DFT results

When Sr2Al2Si2P5N (space group P1) is calculated with r²SCAN (remark: doubtful), the hole mass (harmonic mean over directions) is 0.602 m_e.
We ran r²SCAN on cubic Au1 Cu3 Sb4 Sn4 (space group P4̄3m, no. 215) (remark: doubtful) and found that its highest zone-centre vibration of the computed cell is 128.5 cm⁻¹.